Calculated properties

* MoNSeO7 in P-1: r2SCAN+rVV10 formation energy -1.1 eV per atom
* tetragonal Al1 Co1 Mn1 in P42/mnm, no. 136: r²SCAN formation energy -0.3 eV per atom
* trigonal Ba2 O6 Ru1 in P-3m1, no. 164: r²SCAN formation energy -1.9 eV per atom
* tetragonal Ag1 Bi2 Ni1 Zn1 in P4/nmm, no. 129: r2SCAN+rVV10 formation energy 0.1 eV per atom
* monoclinic Au4 S3 Sr1 in P21/m, no. 11: r2SCAN+rVV10 formation energy -0.6 eV per atom
* cubic Fe1 S4 Y2 in Fd-3m, no. 227: r2SCAN+rVV10 formation energy -1.8 eV per atom
* rhombohedral Mn3 O6 W1 in R-3, no. 148: HSE06 formation energy -2.0 eV per atom
* Y2Se3 in P42/nmc: r2SCAN+rVV10 formation energy -2.2 eV per atom
* triclinic Mn(O2)(SO4)·7H2O in P-1, no. 2: r2SCAN+U+rVV10 formation energy -1.1 eV per atom
* trigonal Ga1 O6 Sb1 Ti1 in P-31m, no. 162: r2SCAN+rVV10 formation energy -2.3 eV per atom
* rhombohedral F1 Mg1 P1 Sr1 in R-3m, no. 166: r²SCAN formation energy -2.3 eV per atom
* monoclinic Ga1 Se1 Tl1 in C2/m, no. 12, no spin: r2SCAN+rVV10 formation energy -0.4 eV per atom
* tetragonal Cr2 Cu1 V1 in P4/nmm, no. 129: r²SCAN formation energy 0.0 eV per atom
* monoclinic O7 Ru2 Zr1 in P21/c, no. 14: r2SCAN+rVV10 formation energy -1.8 eV per atom
* monoclinic Ge1 Mg1 P4 Sc2 in P21, no. 4: r2SCAN+rVV10 formation energy -0.8 eV per atom
* monoclinic B22 C4 Si3 in Cm, no. 8: r²SCAN formation energy 0.0 eV per atom